First-principles data

- monoclinic Li3Ca2PaSe6 in C2/m: HSE06 calculated VBM–CBM gap 2.84 eV
- Sm3MnGaS7 in P63: r²SCAN B/G 1.81, longitudinal sound velocity 4.63 km s⁻¹, sound velocity v_T (shear mode) 2.61 km s⁻¹, average sound speed v_avg 2.90 km s⁻¹, T_Debye 310 K, minimum lattice contribution to the thermal conductivity 0.71 W/(m·K)